Simulation summary

When monoclinic IrF3 in C2/m is calculated with r2SCAN+rVV10 shifted to the HSE06 gap, the refractive index at long wavelengths is 1.77, the electronic permittivity is 3.12, the refractive index at 589 nm is 1.80, the birefringence at long wavelengths is 0.147, the birefringence at 589 nm is 0.168 and the Abbe number is 32.
When monoclinic La3YSc4O12 in Pm is calculated with r2SCAN shifted to the HSE06 gap, the refractive index at long wavelengths is 2.03, the electronic permittivity is 4.12, the refractive index at 589 nm is 2.07, the birefringence at long wavelengths is 0.038, the birefringence at 589 nm is 0.041 and the Abbe number is 42.